Calculated properties

With vdW-DF-cx, we obtain for the K-Bi compound KBi (Pmma) a volume of 34.2 Å³ per atom.